Calculated properties

CuSb3 [R-3m] was studied in r²SCAN+rVV10, where its calculated density equals 7.50 g/cm^3, its signed distance to the hull of all other phases (positive above) equals 123 meV/atom, its crystal binding energy relative to isolated atoms equals 3.01 eV per atom and its electronic density of states at the Fermi level N(EF) equals 0.46 per eV per atom.

Within r²SCAN, Hf(CN2)2 [Pbcn] is found to have a calculated density of 3.80 g/cm^3, a signed distance to the hull of all other phases (positive above) of 24 meV/atom and a crystal binding energy relative to isolated atoms of 6.46 eV per atom.

AlGeSe [R-3m] was studied in r²SCAN+rVV10, where its calculated density equals 4.08 g/cm^3, its signed distance to the hull of all other phases (positive above) equals 12 meV/atom and its crystal binding energy relative to isolated atoms equals 4.08 eV per atom.

SrInP [Pnma] was studied in r²SCAN, where its calculated density equals 4.66 g/cm^3, its signed distance to the hull of all other phases (positive above) equals 21 meV/atom, its crystal binding energy relative to isolated atoms equals 3.43 eV per atom and its electronic density of states at the Fermi level N(EF) equals 0.08 per eV per atom.